Computed values

Crystal, Space group, System, Functional, Calculated band gap [eV]
SnAuHf4N2, "P-6m2, hexagonal", -, r²SCAN+SOC, 0.0
MgB, "R-3m, rhombohedral", "(11-20) facet, 9.4 Å thick", HISS, 0.0